Calculated properties

| formula | space group | system | experiment | theory | remark | result |
|---|---|---|---|---|---|---|
| Si3Ge | P3m1 | under an applied pressure of 1.5 GPa | - | GFN1-xTB (tight binding) | - | volume 22 Å³/atom |
| BiIn3Se3Te3 | - | ultrathin sheet | - | rSCAN | doubtful | hole mass (harmonic mean over directions) 0.390 m_e |
| TbCo9Si2 | I41/amd | - | - | PBE | - | formation energy -0.3 eV/atom |
| Sr3Hf2SnO9 | P4/mmm | under an applied pressure of 2.5 GPa | - | PBE | - | volume 14 Å³/atom |
| LiV2O5 | Pmmn | - | - | HSE03 | - | net magnetic moment 0.1 μB/atom |
| AlN | P-6m2 | - | AlN (adamantine, P63mc): band gap 6.2 eV (300 K) | r2SCANh | - | computed band gap 1.4 eV |
| rutile MnO2 | - | uniaxially strained by +1.5% along [110] | - | PET-OMat-S (machine-learned potential) | - | energy relative to the unstrained cell 2.455 meV/atom; uniaxial stress, positive in tension 5.266 GPa |
| Hf2CS MAX phase | - | - | - | PBEsol | doubtful | density of states within about 0.2 eV of the Fermi level 0.181 states/eV per atom |